First-principles data

formula & space group & method & result \\
\hline
Sc$_{6}$MoSb$_{2}$ & P$\bar{6}$2m & DFT (r2SCAN) & R(450 nm) 43 %; R(550 nm) 43 %; R(633 nm) 54 %; R(650 nm) 56 % \\
Zr$_{2}$Ir$_{2}$In & P4/mbm & DFT (r2SCAN) & L* value 77; CIE 1976 a* coordinate -1; b* (CIELAB color) 4; C* (CIELAB color) 4 \\
ScPdZnGa & F$\bar{4}$3m & DFT (r2SCAN) & mean atoms-in-molecules (AIM) basin volume for Sc 10.8 Å3; mean atoms-in-molecules (AIM) basin volume for Pd 20.2 Å3; mean atoms-in-molecules (AIM) basin volume for Zn 14.9 Å3; mean atoms-in-molecules (AIM) basin volume for Ga 16.9 Å3 \\
NbAu & P4/mmm & DFT (r2SCAN) & ε$_{2}$^inter(0.5 eV) 58; ε$_{2}$^inter(0.75 eV) 39; ε$_{2}$^inter(1 eV) 31; ε$_{2}$^inter(1.25 eV) 25; ε$_{2}$^inter(1.5 eV) 22; ε$_{2}$^inter(2 eV) 17 \\
Li2CoCrS4 & C2/m & DFT (r2SCAN) & formation energy relative to the convex hull 23 meV atom⁻¹; atomization energy per atom 3.97 eV per atom; crystal density 3.50 g/cc \\
Au$_{6}$Zn$_{6}$Ga & P6/mmm & DFT (r2SCAN) & per-atom electron population of the occupied Ga(4p) states 2.3; normalized first moment of the occupied Ga 4p projected density of states about E$_{F}$ -3.81 eV \\
Y$_{2}$MgPt$_{3}$Ge$_{4}$ & P$\bar{4}$m2 & DFT (r2SCAN) & mean interband ε″ (800–2500 nm) 29 \\
ZrPd$_{15}$Bi$_{4}$ & P4/mmm & DFT (r2SCAN) & zirconium 4d density of states at the Fermi energy per eV per zirconium atom 0.56; palladium 4d density of states at the Fermi energy per eV per palladium atom 0.56; bismuth 6s density of states at the Fermi energy per eV per bismuth atom 0.061; bismuth 6p density of states at the Fermi energy per eV per bismuth atom 1.14 \\
ordered Hg$_{0.25}$Cd$_{0.75}$S & Pmn2$_{1}$ & r²SCAN+rVV10 & bulk modulus B$_{0}$ 62 GPa \\
ThCN & C2/m & DFT (r2SCAN) & electron band mass 1.80 m0 \\
ordered In$_{0.5}$Al$_{0.5}$S & C2/m & r²SCAN+rVV10 & 46 component of the elastic stiffness tensor in Voigt notation -0.9 GPa \\
Na$_{2}$UGeSe$_{4}$ & P2/m & hybrid DFT (HSE06) & computed minimum direct band gap 1.82 eV \\
Cs2GeSe2S & C2/m & r²SCAN+rVV10 & minimum Ge–Se interatomic distance 2.29 Å; minimum Ge–S interatomic distance 2.31 Å; minimum Cs–Se interatomic distance 3.50 Å \\
Y2CrPt3Ge4 & P-4m2 & DFT (r2SCAN) & E$_{f}$ -0.86 eV per atom \\
Ba$_{2}$LaCu$_{4}$O$_{8}$ & Cmmm & DFT (r2SCAN) & E$_{f}$ -1.87 eV per atom \\
ordered Na$_{0.5}$Li$_{0.5}$Cl & P4/mmm & DFT (r2SCAN) & V/N 19.7 Å3/atom \\